Simulation summary

compound	case	functional	remark	thermodynamic charge-state transition energy (-1/-2) from the valence band top of InAs [eV]
In vacancy in the interface region of HfO2 on In-terminated InAs(001)	0.2 Å deep in InAs from its bottom cation-terminated (001) interface with HfO2 (interface 2), site with 2 As and 3 O nearest neighbors	HISS	one site in one model; one charge is only metastable; includes a wider rearrangement of the stack; the defect moves or rebonds away from this site; the same calculation in HSE06 missed its lab check	0.83